| formula | symmetry | system | theory | remark | result |
|---|---|---|---|---|---|
| Cd$_4$SSe$_2$Te | P3m1 | neutral Cd-site vacancy (next to 3 S and 1 Se), periodic cell with 32 atoms | PBE | doubtful | total magnetization of the cell 0.274 Bohr magnetons; max. atomic spin moment m$_s$ 0.108 Bohr magnetons |
| L12 Ni$_3$Pt | - | - | PBE | doubtful: it includes the strain energy of another functional's geometry | mixing energy relative to Ni and Pt in the Fm-3m structure -69.22 meV/atom |
| monoclinic HfO2 | P21/c | neutral Hf vacancy, 24-atom cell | PBEsol | - | average nearest-neighbor outward relaxation at the defect site 0.198 Å; maximum host-atom displacement 0.509 Å |
| aluminum sulfide (Al$_2$S$_3$) | Cc | neutral Al-site vacancy (site 2 of 2), periodic cell with 30 atoms | r2SCAN | - | average nearest-neighbor outward relaxation at the defect site -0.286 Å; maximum host-atom displacement 1.039 Å |
| CoCuSn2 | P-3m1 | (11-20) surface, 4.0 Å film | PBEsol | - | surface energy per unit area 1.3 J/m2 |
| Sn2SiC | R3m | (11-20) surface, 3.8 Å film | PBE | - | theoretical smallest valence-to-conduction band gap at the same k-point 0.471 eV |
| TiSiO4 | P-6m2 | - | PBE | - | lattice constant a 5.628 Å; c-axis length 9.141 Å |
| InGa2Sb2As | P3m1 | - | PBE | - | theoretical band gap E$_g$ 0.0 eV |